Calculated properties

* C₈H₂Mn₂O₆ (R3̄): r2SCAN+rVV10 calculated band gap 1.73 eV
* bikitaite (Li₂Al₂Si₄O₁₁(OH)₂·H₂O) (P1): HSE calculated band gap 6.12 eV
* EuB₃O₆ (C2/c): HSE calculated band gap 2.84 eV
* Yb₄YO(BO₃)₃ (Cm): r²SCAN calculated band gap 0.09 eV
* Rb₂(H₆TeO₆)(SO₄) (P2₁/c): HSE calculated band gap 5.49 eV
* Cs₂TlMnCl₆ (Fm3̄m): HSE calculated band gap 0.00 eV
* BiNbO4 (I41/a): HSE calculated band gap 4.03 eV [experimental value: BiNbO4 (phase not stated): band gap = 2.6 eV]
* Rb₄Au₂BiSb (Amm2): HSE calculated band gap 1.68 eV
* Tl₂Pd₂O₇ (Fd3̄m): HSE calculated band gap 2.55 eV
* C6H10N8O8Zn3 (P21/c): HSE calculated band gap 6.21 eV
* BaNd₂PdO₅ (P4/mbm): HSE (remark: 4f levels left out) calculated band gap 4.10 eV
* Zn₂VO(PO₄)₂ (I4cm): HSE calculated band gap 4.73 eV
* K₂PbPuBr₈ (P2/m): HSE calculated band gap 1.08 eV
* LaPd₂BiAs (P4/nmm): r²SCAN calculated band gap 0.00 eV
* RbBaBiO₄ (I4mm): HSE calculated band gap 2.43 eV
* K₃Ag₃Bi₂ (R3̄m): HSE calculated band gap 1.48 eV